Computed values

Compound	Symmetry	Method	Remark	Highest zone-center phonon frequency [cm-1]
Cd3Zn3S4Se2	C2	PET-OMAD-S (machine-learned potential)	without LO-TO splitting	302
Li2ZnSi	F-43m	DFT-PBEsol	without LO-TO splitting	405
CsK2OsO4	I-4m2	DFT-PBEsol	without LO-TO splitting	822
Rb2CdCl2Br2	I4/mmm	DFT-PBEsol	without LO-TO splitting	239
Sc2CoSi2	P4/mbm	MACE-MPA-0 (machine-learned potential)	without LO-TO splitting	336
Y3AuAl3Ge2	P-62m	PET-MAD-S 1.6 (machine-learned potential)	without LO-TO splitting	295
MgPt2Al	P4/mmm	PET-OMat-S (machine-learned potential)	without LO-TO splitting	334
Y3PSb2	I4/mmm	DFT-PBEsol	without LO-TO splitting	287
Zr6PdIn	I4/mmm	DFT-PBEsol	without LO-TO splitting	209
Pt2NiCu3	C2/m	PET-OMat-S (machine-learned potential)	without LO-TO splitting	247
Fr2ScAgCl6	Fm-3m	PET-MAD-S 1.6+D3(BJ) (machine-learned potential)	without LO-TO splitting	283
Cd2Zn2S3Te	R3m	Stillinger-Weber (force field)	without LO-TO splitting	439
IrCo2	P-6m2	SevenNet-l3i5 (machine-learned potential)	not the ground state; without LO-TO splitting	312
CaIr2SiGe	I4mm	PET-OMat-S (machine-learned potential)	without LO-TO splitting	395
Sc6Zr2O	C2/m	SevenNet-0 (machine-learned potential)	doubtful: it relaxed to a cell whose proportions differ from the given one's by over 8%; without LO-TO splitting	586
Mg3TiRh4	R-3m	PET-OMAD-S (machine-learned potential)	without LO-TO splitting	326
Ti2TaMo6	C2/m	DFT-PBEsol	without LO-TO splitting	269
YSbS3	P21/m	DFT-PBEsol	without LO-TO splitting	326
Hg3SSe2	Cc	PET-OMat-S (machine-learned potential)	without LO-TO splitting	233
Pb2CdSTe2	P-3m1	PET-MAD-S 1.6 (machine-learned potential)	without LO-TO splitting	185
Mg3Sc3Pd2Au	P-62m	DFT-PBEsol	without LO-TO splitting	314
Fe5Ni7	C2/m	DFT-PBEsol	without LO-TO splitting	305
Ca2NiCuSn4	Amm2	DFT-PBEsol	without LO-TO splitting	243
Ni8N	Fm-3m	MACE-MPA-0 (machine-learned potential)	without LO-TO splitting	574
SrIr2Si2	P4/nmm	DFT-PBEsol	without LO-TO splitting	402
CsCaInBr6	P312	DFT-PBEsol	without LO-TO splitting	214
W2CoPt	I4/mmm	EAM (force field)	without LO-TO splitting	194
Zr3PtPd2Al3	P-62m	PET-OMat-S (machine-learned potential)	doubtful: it relaxed to a cell whose proportions differ from the given one's by over 8%; without LO-TO splitting	311
Sn5GeSe6	C2/m	DFT-PBEsol	without LO-TO splitting	145
AuAgBiSe3	P21/m	PET-OMAD-S (machine-learned potential)	without LO-TO splitting	206
Fe2Rh6B	Fm-3m	DFT (r2SCAN)	without LO-TO splitting	657
MgHgTe2	I-42d	DFT-PBEsol	without LO-TO splitting	253